Q: What does HSE give for α-zinc diphosphide?
A: The magnetic moment per atom is 0.0 μB per atom.

Task: estimate the r²SCAN result for CCTO (calcium copper titanate).
Answer: magnetic moment per atom 0.0 μB per atom

Task: estimate the r²SCAN result for monoclinic Mg2Ag5Ga3 [#15].
Answer: magnetic moment per atom 0.0 μB per atom

Task: estimate the GGA-PBEsol result for hexagonal TiSe (titanium monoselenide) [#194].
Answer: magnetic moment per atom 0.0 μB per atom

Task: estimate the r2SCAN+rVV10 result for zinc blende ZnS [#216].
Answer: magnetic moment per atom 0.0 μB per atom

Q: What does r²SCAN give for triclinic Mn3Fe9Rh [#1]?
A: The magnetic moment per atom is 2.2 μB per atom.

Task: estimate the r²SCAN result for orthorhombic Pd3As [#62].
Answer: magnetic moment per atom 0.0 μB per atom

Q: What does r2SCAN+rVV10 give for Li2ZnI4 [Pnma]?
A: The magnetic moment per atom is 0.0 μB per atom.

Q: What does rev-vdW-DF2 give for orthorhombic InAsTe3 [#36]?
A: The magnetic moment per atom is 0.0 μB per atom.

Task: estimate the r2SCANh result for monoclinic Cu8In7VSe8S8 [#5].
Answer: magnetic moment per atom 0.1 μB per atom

Task: estimate the r²SCAN result for HP-LaPdSn.
Answer: magnetic moment per atom 0.0 μB per atom

Q: What does r²SCAN give for orthorhombic Rb3(CO3)2 [#58] (remark: the magnetic order is undecided)?
A: The magnetic moment per atom is 0.1 μB per atom.

Q: What does optB86b-vdW give for tetragonal Mn7ZnN2 [#123]?
A: The magnetic moment per atom is 0.5 μB per atom.

Task: estimate the r²SCAN result for Fe3TiO8 [Immm].
Answer: magnetic moment per atom 0.0 μB per atom

Task: estimate the r2SCAN+rVV10 result for cubic sodium sulfide.
Answer: magnetic moment per atom 0.0 μB per atom

Task: estimate the r2SCAN+rVV10 result for Ba2CdSe3 [Pnma].
Answer: magnetic moment per atom 0.0 μB per atom

Task: estimate the r²SCAN result for tetragonal NaNi47Cu16 [#139].
Answer: magnetic moment per atom 0.4 μB per atom

Task: estimate the r2SCAN+D4 result for Mo5Te2Se6 [Cmce].
Answer: magnetic moment per atom 0.5 μB per atom

Q: What does HSE06+D3 give for trigonal ordered Mg0.2Zn0.8O [#156]?
A: The magnetic moment per atom is 0.0 μB per atom.

Task: estimate the B3LYP result for tetragonal Ca3MgZr4(AsO4)8 [#121].
Answer: magnetic moment per atom 0.0 μB per atom

Q: What does r²SCAN give for tetragonal CdIn2GeN4 [#121]?
A: The magnetic moment per atom is 0.0 μB per atom.

Task: estimate the HSEsol result for orthorhombic MgZn2O3 [#36].
Answer: magnetic moment per atom 0.0 μB per atom

Q: What does r2SCAN+rVV10 give for tetragonal KTl(CN)4 (potassium tetracyanothallate(III)) [#88]?
A: The magnetic moment per atom is 0.0 μB per atom.

Task: estimate the r²SCAN result for TiNb3O6 [R-3].
Answer: magnetic moment per atom 0.0 μB per atom